r²SCAN + Kubo-Greenwood on PBEsol geometries predicts that randomly placed C atoms on N sites in W2N [I41/amd] (3.1 per 100 lattice sites, or 9% of the N sites, atoms at rest, averaged over directions) (remark: not checked against measurements; the extrapolation to zero broadening is over 20% unsure; may be somewhat high, as the method gives the perfect crystal a resistivity too) has a residual resistivity of 10.3 μΩ cm and a residual resistivity per defect concentration of 3.3 μΩ cm per % of sites.